Relaxed structures from a DFT study of randomly placed Zr vacancies in Zr3Al (Pm-3m); 5.8 per 100 lattice sites, or 8% of the Zr sites

They can include metastable forms, forms that only their symmetry keeps from distorting, and reference structures, such as a clean host or a free molecule. Many lattices were held, and may come from another functional. Learned potentials proposed many of the starting structures, and made any amorphous part.

A periodic cell (52 Al and 144 Zr atoms), relaxed in PBEsol with the lattice free:
196
Lattice="-0.0077 -12.9544 -8.5295 -0.0051 -8.647 12.8105 -17.0852 -0.0101 0" pbc="T T T"
Zr -8.509 -10.862 -6.455
Zr -4.274 -10.784 -6.494
Zr -6.311 -13.064 -6.446
Zr -2.151 -13.05 -6.446
Zr -15.093 -12.967 -6.395
Zr -12.906 -10.803 -6.403
Zr -10.725 -13.076 -6.322
Zr -10.684 -10.78 -4.355
Zr -6.371 -10.771 -4.38
Zr -2.113 -10.847 -4.381
Al -0.089 -8.752 -4.405
Al -12.831 -8.659 -4.366
Al -8.549 -8.65 -4.395
Al -4.233 -8.655 -4.364
Zr -15.015 -15.169 -4.252
Zr -6.282 -15.14 -4.332
Zr -2.255 -15.149 -4.305
Al -0.059 -12.999 -4.26
Al -12.924 -12.908 -4.3
Al -8.486 -12.944 -4.34
Al -4.243 -12.922 -4.293
Zr -15.082 -10.751 -4.29
Zr -2.063 -6.539 -4.283
Zr -16.589 -6.802 -2.416
Zr -10.73 -12.948 -2.277
Zr -13.076 -6.593 -2.258
Zr -6.385 -4.265 -2.282
Zr -12.704 -15.125 -2.224
Zr -8.614 -15.048 -2.24
Zr -14.959 -12.973 -2.155
Zr -6.415 -12.951 -2.21
Zr -2.135 -12.944 -2.151
Zr -8.549 -10.82 -2.194
Zr -4.262 -10.789 -2.156
Zr -12.872 -10.734 -2.193
Zr -6.412 -8.715 -2.185
Zr -10.671 -8.627 -2.181
Zr -2.112 -8.635 -2.178
Zr -8.508 -6.5 -2.183
Zr -4.287 -6.538 -2.207
Zr -10.745 -4.402 -2.178
Zr -2.021 -4.416 -2.179
Zr -15.053 -4.31 -2.162
Zr -14.926 -17.264 -2.11
Zr -2.193 -17.276 -2.073
Zr -6.541 -17.234 -2.059
Zr -4.301 -15.104 -2.086
Zr -0.079 -15.143 -2.1
Zr -17.07 -10.755 -2.136
Zr -14.929 -10.708 -0.069
Zr -10.697 -6.506 -0.053
Zr -6.395 -6.489 -0.069
Zr -2.096 -6.522 -0.08
Al -4.233 -4.374 -0.121
Zr -2.08 -2.244 -0.083
Al -17.091 -17.258 0.016
Al -12.748 -17.261 0.035
Zr -14.903 -15.091 0.003
Zr -6.475 -15.008 0.049
Al -8.613 -12.964 -0.032
Al -17.072 -12.915 -0.012
Al -12.786 -12.939 -0.013
Al -4.28 -12.941 0.005
Zr -6.428 -10.899 0.047
Zr -10.686 -10.812 -0.019
Zr -2.14 -10.789 -0.003
Al -8.526 -8.69 -0.022
Al -4.29 -8.672 -0.021
Al -12.776 -8.637 0.01
Al -0.018 -8.62 0
Zr -14.958 -6.554 -0.006
Al -12.862 -4.383 -0.024
Al -0.011 -4.435 0.015
Al -8.52 -4.327 -0.032
Zr -15.06 -2.239 -0.027
Zr -10.706 -2.218 -0.018
Zr -6.309 -2.228 0.01
Al -12.895 -0.054 0.041
Al -8.511 -0.1 0.007
Al -0.046 -0.075 0.008
Al -4.366 -17.196 0.102
Zr -10.649 -15.076 0.055
Zr -2.205 -15.057 0.091
Al -8.572 -17.126 0.174
Zr -4.256 -19.414 2.142
Zr -0.04 -19.371 2.107
Zr -14.948 -17.293 2.15
Zr -17.044 -15.059 2.111
Zr -14.93 -12.857 2.142
Zr -8.524 -10.914 2.142
Zr -17.071 -10.754 2.145
Zr -10.586 -8.661 2.144
Zr -2.214 -8.664 2.138
Zr -6.423 -8.65 2.148
Zr -8.527 -6.467 2.083
Zr -4.29 -6.534 2.129
Zr -6.332 -4.339 2.132
Zr -2.261 -4.301 2.116
Zr -8.547 -2.192 2.146
Zr -8.582 -19.476 2.236
Zr -12.826 -19.438 2.194
Zr -6.451 -17.224 2.246
Zr -2.178 -17.174 2.173
Zr -2.122 -12.923 2.172
Zr -4.32 -10.855 2.161
Zr -12.788 -10.773 2.169
Zr -14.935 -8.618 2.16
Zr -12.746 -6.509 2.173
Zr -0.073 -6.518 2.202
Zr -14.96 -4.441 2.154
Zr -10.676 -4.297 2.197
Zr -0.034 -2.272 2.184
Zr -12.86 -2.211 2.204
Zr -10.663 -17.129 2.299
Zr -12.818 -15.093 2.253
Zr -10.682 -13.039 2.295
Zr -8.282 -14.905 2.407
Zr -4.59 -14.906 2.351
Zr -6.376 -19.544 4.238
Al -4.225 -17.276 4.242
Al -0.015 -17.222 4.238
Al -8.492 -4.304 4.243
Zr -15.118 -19.483 4.345
Zr -10.735 -19.537 4.343
Zr -2.043 -19.495 4.307
Al -8.557 -17.355 4.278
Al -12.915 -17.327 4.308
Zr -14.996 -15.082 4.278
Zr -2.107 -15.034 4.266
Al -17.055 -12.871 4.315
Al -12.881 -12.857 4.34
Zr -6.392 -10.826 4.282
Zr -2.136 -10.741 4.337
Al -8.494 -8.724 4.297
Al -12.721 -8.612 4.303
Al -0.068 -8.612 4.289
Zr -2.204 -6.496 4.326
Al -12.794 -4.413 4.306
Al -4.328 -4.4 4.348
Al -0.054 -4.377 4.302
Al -4.193 -12.855 4.402
Al -8.58 -12.811 4.394
Zr -10.677 -10.725 4.384
Zr -14.946 -10.644 4.36
Al -4.345 -8.663 4.356
Zr -14.954 -6.596 4.372
Zr -10.542 -6.523 4.357
Zr -6.485 -6.515 4.384
Zr -6.406 -17.168 6.245
Zr -8.616 -15.108 6.248
Zr -2.101 -17.32 6.309
Zr -10.708 -17.232 6.278
Zr -4.228 -15.106 6.338
Zr -15.041 -17.24 6.426
Zr -17.054 -15.115 6.432
Zr -12.855 -15.122 6.361
Zr -6.406 -13.072 6.432
Zr -10.743 -12.985 6.385
Zr -16.996 -10.676 6.423
Zr -17.062 -6.499 6.424
Zr -12.781 -6.511 6.444
Zr -10.555 -4.358 6.398
Zr -14.965 -12.963 6.494
Zr -2.058 -12.885 6.474
Zr -12.887 -10.7 6.468
Zr -10.516 -8.577 6.476
Zr -6.493 -8.632 6.531
Zr -2.211 -8.649 6.477
Zr -4.358 -6.485 6.513
Zr -8.4 -10.851 6.572
Zr -4.384 -10.816 6.563
Zr -10.718 -15.176 8.499
Zr -6.426 -15.19 8.473
Al -8.6 -13.051 8.493
Al -17.045 -12.997 8.548
Al -12.866 -12.952 8.528
Al -4.183 -13.046 8.51
Zr -10.711 -10.8 8.518
Zr -14.921 -6.537 8.526
Zr -1.995 -10.805 8.624
Zr -15.046 -10.688 8.614
Al -12.783 -8.617 8.601
Al -8.559 -8.641 8.631
Al -4.26 -8.603 8.587
Al -0.021 -8.578 8.564
Zr -10.593 -6.409 8.576
Zr -6.55 -6.391 8.579
Zr -2.137 -6.431 8.564
Zr -4.267 -10.861 10.517
Zr -8.515 -10.883 10.639
Zr -6.393 -8.739 10.612
Zr -12.874 -10.83 10.666
Zr -15.035 -8.665 10.731
Zr -10.679 -8.682 10.72
Zr -2.098 -8.703 10.697
Al -4.207 -8.699 12.726

A periodic cell (52 Al and 144 Zr atoms), relaxed in PBEsol with the lattice free:
196
Lattice="-12.9111 -8.6018 -4.2646 -8.6084 4.2898 12.8193 -4.2804 12.8678 -8.5296" pbc="T T T"
Zr -14.975 4.282 -10.646
Zr -12.956 6.529 -10.621
Zr -15.01 2.091 -8.594
Al -17.169 4.271 -8.555
Al -8.639 8.651 -8.558
Zr -6.466 10.795 -8.586
Al -12.922 4.341 -8.526
Zr -10.744 6.453 -8.493
Zr -15.064 6.582 -8.519
Al -12.816 8.538 -8.518
Zr -12.82 2.107 -6.452
Zr -6.462 8.613 -6.455
Zr -12.785 -2.175 -6.441
Zr -14.969 -0.039 -6.365
Zr -10.699 0.062 -6.402
Zr -17.189 2.028 -6.425
Zr -19.324 4.22 -6.406
Zr -10.746 4.202 -6.439
Zr -15.032 4.259 -6.422
Zr -17.18 6.42 -6.443
Zr -12.938 6.502 -6.41
Zr -8.648 6.504 -6.427
Zr -10.783 8.694 -6.416
Zr -4.302 10.746 -6.422
Zr -8.602 10.767 -6.447
Zr -6.438 12.88 -6.422
Zr -8.547 2.134 -6.35
Al -12.895 -4.335 -4.324
Zr -10.734 -2.299 -4.274
Zr -14.986 -2.187 -4.259
Al -8.697 -0.158 -4.279
Zr -19.338 1.996 -4.322
Zr -14.971 2.099 -4.268
Al -17.162 4.231 -4.297
Al -12.868 4.302 -4.291
Al -8.672 4.438 -4.303
Al -4.312 4.406 -4.28
Zr -15.068 6.509 -4.324
Zr -10.812 6.504 -4.283
Al -17.254 8.511 -4.255
Al -8.656 8.606 -4.307
Al -4.221 8.579 -4.346
Zr -10.798 10.673 -4.267
Al -8.617 12.799 -4.277
Al -12.791 -0.073 -4.221
Al -17.116 -0.035 -4.224
Zr -10.667 2.144 -4.153
Zr -19.336 6.385 -4.237
Zr -6.454 6.593 -4.242
Al -12.954 8.591 -4.231
Zr -15.191 10.581 -4.195
Zr -6.445 10.638 -4.221
Zr -6.646 0.224 -2.296
Zr -6.604 4.172 -2.254
Zr -12.822 -6.405 -2.168
Zr -15.112 -4.334 -2.213
Zr -4.356 2.18 -2.225
Zr -19.318 4.179 -2.177
Zr -2.166 4.329 -2.188
Zr -8.573 14.936 -2.153
Zr -17.192 -2.157 -2.145
Zr -14.913 -0.073 -2.082
Zr -19.317 0.039 -2.06
Zr -10.675 -0.032 -2.076
Zr -17.133 2.111 -2.117
Zr -12.834 2.148 -2.099
Zr -14.999 4.297 -2.141
Zr -10.699 4.379 -2.115
Zr -21.502 6.331 -2.124
Zr -17.186 6.352 -2.127
Zr -12.968 6.456 -2.089
Zr -4.374 6.516 -2.145
Zr -8.549 6.593 -2.112
Zr -19.364 8.593 -2.08
Zr -10.806 8.556 -2.077
Zr -8.592 10.645 -2.12
Zr -12.972 10.679 -2.08
Zr -10.789 12.831 -2.131
Zr -12.653 -2.336 -2.025
Zr -8.905 -2.346 -2.006
Zr -15.188 8.584 -2.039
Zr -15.112 -6.527 -0.06
Zr -6.554 -2.08 -0.126
Al -4.412 0.05 -0.088
Zr -2.184 2.156 -0.054
Al -4.393 4.322 -0.093
Al -13.065 -4.425 -0.046
Al -17.199 -4.346 -0.025
Zr -14.992 -2.206 -0.016
Al -17.117 0.006 0.032
Al -12.802 -0.023 0.048
Al -8.659 -0.029 0.031
Zr -14.998 2.15 0.043
Zr -10.615 2.215 -0.05
Zr -6.558 2.166 -0.021
Al -21.44 4.297 0.028
Al -17.151 4.289 0.031
Zr -19.33 6.42 -0.003
Zr -6.48 6.533 -0.042
Zr -19.349 10.667 -0.005
Zr -15.158 10.691 0.029
Al -12.938 12.841 0.01
Al -8.594 12.794 0.015
Zr -10.747 14.975 -0.004
Zr -19.247 2.23 0.145
Al -12.847 4.303 0.06
Al -8.598 4.404 0.053
Zr -23.568 6.442 0.085
Zr -15.114 6.413 0.127
Zr -10.753 6.482 0.096
Al -21.453 8.529 0.094
Al -17.264 8.486 0.133
Al -12.957 8.58 0.097
Al -8.657 8.615 0.126
Zr -10.791 10.709 0.056
Zr -12.56 -2.423 1.952
Zr -8.945 -2.316 2.038
Zr -23.618 4.23 2.019
Zr -17.171 -2.185 2.107
Zr -14.925 -0.102 2.134
Zr -6.579 -0.078 2.106
Zr -4.388 2.119 2.074
Zr -21.482 2.191 2.095
Zr -6.472 4.331 2.13
Zr -15.07 12.907 2.147
Zr -12.816 15.035 2.147
Zr -15.089 -4.322 2.151
Zr -19.284 -0.004 2.16
Zr -10.767 0.008 2.176
Zr -17.111 2.181 2.175
Zr -12.813 2.174 2.216
Zr -15.013 4.314 2.201
Zr -12.858 6.454 2.225
Zr -8.626 6.52 2.224
Zr -15.13 8.521 2.219
Zr -19.391 8.61 2.209
Zr -17.221 10.742 2.207
Zr -12.956 10.724 2.237
Zr -8.582 10.746 2.247
Zr -10.762 12.795 2.222
Zr -8.673 2.149 2.275
Zr -10.73 4.262 2.264
Zr -21.206 6.284 2.309
Zr -10.787 8.711 2.348
Zr -17.567 6.219 2.372
Al -12.898 -0.109 4.225
Al -8.692 -0.129 4.248
Al -21.463 0.017 4.24
Al -17.099 -0.031 4.24
Zr -19.304 2.16 4.172
Al -17.177 -4.371 4.271
Zr -19.236 -2.193 4.309
Zr -15.009 -2.243 4.274
Zr -15.01 2.077 4.331
Zr -6.46 2.111 4.261
Zr -23.64 2.152 4.265
Al -21.511 4.214 4.291
Al -8.562 4.341 4.301
Zr -15.12 6.432 4.324
Zr -6.37 6.448 4.283
Al -17.223 8.565 4.336
Al -8.521 8.618 4.337
Zr -15.107 10.752 4.308
Al -12.927 12.929 4.272
Al -17.097 4.219 4.399
Al -12.96 4.337 4.364
Zr -10.771 6.47 4.395
Al -13.003 8.558 4.366
Zr -19.248 -0.084 6.327
Zr -8.714 2.114 6.312
Zr -12.867 10.759 6.34
Zr -19.253 -4.272 6.43
Zr -21.474 -2.157 6.381
Zr -14.954 -0.131 6.383
Zr -10.864 -0.072 6.359
Zr -17.213 2.098 6.365
Zr -12.846 2.132 6.359
Zr -6.431 4.245 6.399
Zr -10.758 4.273 6.364
Zr -8.538 6.46 6.426
Zr -10.746 8.684 6.351
Zr -15.114 8.612 6.515
Zr -15.068 4.31 6.574
Zr -13.014 6.468 6.566
Al -21.461 -4.265 8.536
Zr -19.271 -2.104 8.531
Al -17.153 -0.038 8.491
Al -12.928 0.019 8.539
Zr -10.736 2.127 8.533
Al -12.902 4.262 8.539
Al -8.569 4.283 8.511
Zr -10.717 6.468 8.467
Zr -15.127 2.099 8.571
Zr -15.065 -0.032 10.628
Zr -10.745 4.318 10.633
Zr -12.983 2.225 10.654

A periodic cell (52 Al and 144 Zr atoms), relaxed in PBEsol with the lattice free:
196
Lattice="-4.2437 13.0425 0.0021 -0.0029 -0.0041 -17.0354 -16.9817 -4.3499 -0.0039" pbc="T T T"
Al -12.735 -0.001 -17.032
Al -8.381 -0.005 -17.012
Al -4.259 -0.032 -17.008
Zr -10.588 2.159 -17.008
Zr -6.234 2.158 -17.032
Al -8.431 4.305 -17.022
Zr -6.357 6.52 -16.988
Zr -10.496 10.844 -16.979
Zr -6.486 10.835 -17.031
Al -4.236 4.41 -16.944
Zr -17.038 -2.242 -14.954
Zr -16.951 2.203 -15.011
Zr -14.885 4.427 -14.952
Zr -17.03 6.577 -14.987
Zr -12.783 -2.181 -14.916
Zr -14.892 -0.11 -14.935
Zr -2.266 -0.129 -14.886
Zr -10.636 0.004 -14.858
Zr -12.834 2.18 -14.882
Zr -19.085 4.341 -14.911
Zr -10.629 4.303 -14.859
Zr -2.099 4.408 -14.88
Zr -12.71 6.539 -14.868
Zr -8.503 6.462 -14.851
Zr -14.842 8.69 -14.925
Zr -19.131 8.776 -14.949
Zr -4.247 10.843 -14.929
Zr -12.715 10.868 -14.858
Zr -6.26 -0.039 -14.836
Zr -8.431 2.146 -14.839
Zr -4.184 2.202 -14.779
Zr -6.331 4.326 -14.823
Zr -4.227 6.579 -14.821
Zr -10.528 8.714 -14.848
Zr -6.464 8.769 -14.839
Al -16.92 -0.068 -12.881
Al -4.272 12.981 -12.86
Zr -14.992 2.173 -12.757
Al -16.967 4.45 -12.805
Zr -19.09 6.576 -12.781
Al -17.043 8.74 -12.805
Zr -10.681 -2.188 -12.722
Al -12.907 -0.041 -12.686
Al -8.473 -0.046 -12.693
Zr -10.696 2.149 -12.692
Zr -1.989 2.129 -12.727
Zr -6.333 2.178 -12.651
Al -12.88 4.34 -12.706
Al -8.494 4.341 -12.682
Al -4.12 4.395 -12.677
Zr -10.643 6.516 -12.672
Zr -6.329 6.53 -12.717
Zr -14.948 6.579 -12.692
Al -12.735 8.719 -12.691
Al -4.2 8.709 -12.697
Zr -10.482 10.838 -12.739
Zr -6.395 10.834 -12.661
Al -4.201 0.008 -12.631
Zr -18.894 2.207 -12.634
Al -8.47 8.636 -12.589
Zr -15.007 -2.27 -12.369
Zr -1.827 4.312 -10.68
Zr -10.718 -0.112 -10.624
Zr -2.005 0.025 -10.629
Zr -12.865 2.185 -10.574
Zr -8.497 2.162 -10.62
Zr -4.163 2.212 -10.629
Zr -18.955 4.378 -10.602
Zr -10.724 4.366 -10.633
Zr -12.911 6.503 -10.581
Zr -17.054 6.613 -10.611
Zr -14.948 8.82 -10.59
Zr -4.106 10.897 -10.633
Zr -6.333 -0.05 -10.529
Zr -15.108 0.351 -10.476
Zr -6.301 4.459 -10.542
Zr -8.435 6.475 -10.497
Zr -4.135 6.527 -10.537
Zr -6.286 8.623 -10.477
Zr -10.626 8.687 -10.494
Zr -12.678 10.858 -10.516
Zr -15.191 4.038 -10.41
Zr -8.495 10.848 -10.435
Zr -14.864 -2.323 -8.956
Al -3.952 4.265 -8.661
Al -12.849 -0.076 -8.563
Al -4.113 0.11 -8.558
Zr -10.712 2.136 -8.571
Zr -1.87 2.126 -8.633
Zr -18.912 2.186 -8.602
Al -8.603 4.265 -8.572
Zr -10.726 -2.231 -8.455
Al -8.557 0.058 -8.545
Zr -6.321 2.313 -8.503
Al -12.885 4.382 -8.475
Zr -15 6.569 -8.455
Al -12.854 8.63 -8.459
Al -8.449 8.604 -8.515
Al -4.089 8.761 -8.47
Zr -6.215 10.916 -8.493
Al -16.943 -0.11 -8.413
Zr -10.677 6.471 -8.441
Zr -19.073 6.642 -8.417
Al -21.143 8.661 -8.395
Al -17.07 4.547 -8.29
Al -17.011 8.68 -8.32
Zr -4.642 6.264 -6.803
Zr -8.571 10.852 -6.66
Zr -6.323 0.015 -6.575
Zr -8.2 6.333 -6.609
Zr -8.42 -2.14 -6.52
Zr -10.632 0.065 -6.456
Zr -16.807 2.167 -6.464
Zr -12.943 2.173 -6.486
Zr -8.412 2.231 -6.465
Zr -4.173 2.265 -6.531
Zr -10.581 8.693 -6.545
Zr -6.307 8.67 -6.527
Zr -12.788 -2.138 -6.392
Zr -14.885 -0.117 -6.444
Zr -2.129 0.004 -6.403
Zr -10.679 4.265 -6.438
Zr -2.085 4.414 -6.448
Zr -17.004 -2.201 -6.331
Zr -19.136 4.252 -6.312
Zr -14.939 4.485 -6.263
Zr -12.819 6.502 -6.275
Zr -14.866 8.626 -6.205
Zr -19.115 8.775 -6.225
Zr -4.065 10.882 -6.157
Zr -17.132 6.555 -6.032
Al -4.27 -0.024 -4.426
Zr -6.249 2.232 -4.367
Al -4.289 4.4 -4.402
Zr -2.231 6.438 -4.372
Zr -10.5 6.459 -4.428
Al -8.463 8.605 -4.442
Zr -6.453 10.819 -4.41
Zr -10.537 10.884 -4.359
Zr -10.522 -2.065 -4.328
Al -17.066 0 -4.272
Al -12.72 0.02 -4.298
Al -8.371 0.048 -4.343
Zr -14.868 2.091 -4.272
Zr -10.569 2.143 -4.314
Al -17.026 4.182 -4.274
Al -12.704 4.271 -4.297
Al -8.435 4.294 -4.309
Zr -6.357 6.413 -4.331
Al -4.342 8.574 -4.344
Al -12.616 8.766 -4.332
Zr -14.903 -2.078 -4.191
Al -0.161 0.075 -4.231
Zr -2.334 2.229 -4.223
Al -16.966 8.882 -4.231
Zr -14.863 4.368 -2.253
Zr -19.156 4.512 -2.342
Zr -16.902 6.546 -2.336
Zr -12.762 6.528 -2.291
Zr -19.132 8.552 -2.303
Zr -14.791 8.718 -2.256
Zr -2.305 0.037 -2.165
Zr -6.211 0.085 -2.162
Zr -17.111 2.159 -2.156
Zr -8.431 6.43 -2.177
Zr -10.559 8.622 -2.209
Zr -6.391 8.644 -2.207
Zr -8.487 10.791 -2.21
Zr -12.599 10.899 -2.154
Zr -4.383 10.889 -2.23
Zr -17.052 -2.19 -2.146
Zr -12.72 -2.132 -2.145
Zr -14.896 0.048 -2.123
Zr -10.539 -0.004 -2.136
Zr -12.691 2.169 -2.149
Zr -8.425 2.176 -2.143
Zr -6.236 4.257 -2.116
Zr -2.256 4.285 -2.131
Zr -10.599 4.354 -2.147
Zr -4.222 6.568 -2.117
Zr -14.886 -2.215 -0.117
Zr -14.876 2.199 -0.057
Al -17.011 4.405 -0.135
Zr -19.131 6.557 -0.09
Zr -14.85 6.557 -0.095
Al -16.979 8.701 -0.116
Al -4.35 13.013 -0.054
Zr -10.567 -2.167 -0.022
Al -17.053 -0.024 -0.028
Zr -2.263 2.152 -0.032
Al -12.742 4.37 -0.042
Zr -10.599 6.495 -0.01
Zr -2.146 6.585 -0.041
Al -8.485 8.614 -0.038
Al -12.669 8.699 -0.035
Al -4.287 8.736 -0.027
